CaMg9Au3 [C2/m] by r²SCAN -> elastic constant (C44) 45.8 GPa, elastic constant (C55) 18.8 GPa, elastic constant (C66) 23.8 GPa, elastic constant (C15) -3.3 GPa, elastic constant (C25) 5.5 GPa, elastic constant (C35) 3.5 GPa